{"formula": "Co diffusion along the Σ3 (111)[1-10] symmetric tilt grain boundary in fcc Cu", "xc": "DFT (PBEsol)", "remark": "the same calculation in r2SCAN missed its lab check", "energy penalty for substitutional occupancy by Co relative to its most stable state there [eV]": 0.00, "energy difference between the substitutional Co–vacancy pair on Cu sites and the most stable state of Co there [eV]": 1.28}